Compound; Space group; System; Functional; Remark; Result
α-quartz SiO₂; P3₂21, No. 154; complex of interstitial H and interstitial F, charge 0, C1 symmetry, atom: the defect's H, with 1 O as neighbours; DFT-r2SCAN; -; "Einstein frequency along the stiffest axis (all other atoms fixed) 3563 cm^-1; single-atom vibrational frequency along the axis of intermediate stiffness with all other atoms frozen 966 cm^-1; single-atom vibrational frequency in the softest direction with all other atoms frozen 459 cm^-1"
2H-WS₂; P6₃/mmc, No. 194; S-site vacancy, 2H polytype, at the measured lattice, charge 0, atom: W with 5 S at 2.37 to 2.40 Å, 2.4 Å from the defect; PBEsol ΔSCF on r2SCAN geometries; such values missed their lab check, which had only other elements; W 4f core-level shift (CLS) referenced to the ideal bulk crystal -0.09 eV
hydrogen interstitial defect in amorphous In-Ga-Zn oxide of metal composition In:Ga:Zn = 2:1:3; -; 162-atom sample no. 5; HSE06 + transition-state theory with r2SCAN prefactors; "a learned potential made the glass; the activation energy is too high, to judge by measurements"; "activation energy of diffusion for the defect in the +1 charge state, 100–400 °C 1.51 eV; lg(D0 / cm² s⁻¹), charge state +1, Arrhenius fit over 100–400 °C -1.0"
β-Si3N4(0001) with 6.0 NH2 and 6.0 NH per nm²; -; "surface N atom (bonded to 2 H and Si, and to Zn of the adsorbate; donating an H bond to N; level with the adsorbate-free surface's top heavy atom) beside the adsorbed product of the step N-H* + ZnEt2 → N-ZnEt* + C2H6, coverage 0.67 per nm²"; r2SCAN+rVV10; the product may have lower forms; "shortest N–H bond 1.01 angstrom; maximum N–H bond length 1.02 angstrom; d(N–Si) 1.75 angstrom; d(N–Zn_ads) 2.20 angstrom; H···N distance of the donated hydrogen bond 2.16 angstrom"